Calculated properties

NaF(100) on Gd2Ti2O7(100) / r2SCAN+rVV10 with HSE06 band edges (remark: 4f levels left out) / valence band offset ΔEv (positive if lower in Gd2Ti2O7): -2.72 eV / conduction band offset ΔEc (positive if lower in Gd2Ti2O7): 1.62 eV
Pnnm CuSe2(101) on F-43m AlSb(100) / r2SCAN+rVV10 / shortest distance across the interface: 2.39 Å / potential step due to the interface dipole: -0.177 eV
HfGa10La10Sr2SiO36 (P3) / DFT (r2SCAN) / V/N: 11.8 Å³/atom
InAlN2 (Pna21), (110) surface / DFT (r2SCAN) / E_surf: 1.89 J m⁻²
InAs/In0.125Al0.6875Ga0.1875As0.4375Sb0.5625, strained to InP (001) / HSE06 with spin–orbit coupling / conduction band offset ΔEc (positive if lower in InAs): 1.18 eV / valence band offset ΔEv (positive if lower in In0.125Al0.6875Ga0.1875As0.4375Sb0.5625): -0.0622 eV / calculated bandgap of InAs: 0.319 eV / calculated bandgap of In0.125Al0.6875Ga0.1875As0.4375Sb0.5625: 1.43 eV
BaF2(111) covered by LaB6(111) / r2SCAN+rVV10 / shortest distance across the interface: 1.59 Å / potential step due to the interface dipole: 1.03 eV
hexagonal CdSe(10-10) on SbI3(01-12), coincidence cell 2 / r2SCAN+rVV10 with HSE06 band edges / valence band offset ΔEv (positive if lower in SbI3): 0.0862 eV / conduction band offset ΔEc (positive if lower in SbI3): -0.646 eV
Si0.125Ge0.75Sn0.125/Ge0.75Si0.25, strained to Ge0.75Si0.25 (001) / HSE06 with spin–orbit coupling / conduction band offset ΔEc (positive if lower in Si0.125Ge0.75Sn0.125): -0.00312 eV / valence band offset ΔEv (positive if lower in Ge0.75Si0.25): 0.387 eV / calculated bandgap of Si0.125Ge0.75Sn0.125: 0.540 eV / calculated bandgap of Ge0.75Si0.25: 0.925 eV